First-principles data

ISF in Ga0.25Al0.75P (zinc blende, random alloy, (111) fault plane), no segregation
functional: r²SCAN
remark: this method missed its lab check
fault energy per unit area: 28.1 mJ/m²

silicon carbide [P63mc, No. 186], stacking fault denoted (3,3) in Zhdanov's notation, lying in the (0001) plane, polytype 4H (Ramsdell), Zhdanov stacking sequence running towards the Si face
functional: PBEsol on r²SCAN geometries
remark: not checked against measurements
planar fault energy: 5.1 mJ/m²

BN [F-43m], antiphase boundary on (110), after sliding sideways from the ideal structure, with 10×10²⁰ free holes per cm³
functional: r²SCAN
remark: not checked against measurements
planar fault energy: 5772 mJ/m²

beryllia [P63mc, No. 186], I2 stacking fault on (0001), 3% compressive strain normal to the plane, including the work done against the constant normal stress
functional: LDA on r²SCAN geometries
remark: not checked against measurements
planar fault energy: 87.5 mJ/m²